{"compound": "3C-silicon carbide", "system": "germanium atom occupying a carbon lattice site (Ge_C), charge +2, 2 unpaired electrons, no free-carrier scattering, 1e20 defects/cm³", "method": "PBEsol (partly with r2SCAN force constants) + T-matrix and Boltzmann transport", "remark": "the same calculation in r2SCAN missed its lab check on dopants that give free carriers; the defect's scattering is probably a little low; leaves out scattering by the defect's spin or reorientation; may not be converged in the phonon mesh; rough, as its electronic state depends on the k-points", "reduction of the lattice thermal conductivity at 300 K [%]": 64, "added thermal resistivity at 300 K [m K/kW]": 3.7}
{"compound": "wurtzite AlN", "space_group": "P63mc", "system": "O on N's site, charge -1, O relaxed off the site, no free-carrier scattering, 1e20 defects/cm³, averaged over directions", "method": "PBEsol (partly with r2SCAN force constants) + T-matrix and Boltzmann transport", "remark": "the same calculation in r2SCAN missed its lab check on dopants that give free carriers; the defect's scattering is probably a little low", "reduction of the lattice thermal conductivity at 300 K [%]": 64, "added thermal resistivity at 300 K [m K/kW]": 5.7}